Computed values

r²SCAN+rVV10 run on monoclinic AmCsPS4 in P2_1/m finished: formation energy = -1.31 eV per atom
r2SCAN run on tetragonal Al8Fe4Nd in I4/mmm finished: states at the Fermi level per eV per atom of its element (Nd 5d) = 0.59, states at the Fermi level per eV per atom of its element (Fe 3d) = 1.01, states at the Fermi level per eV per atom of its element (Al 3p) = 0.20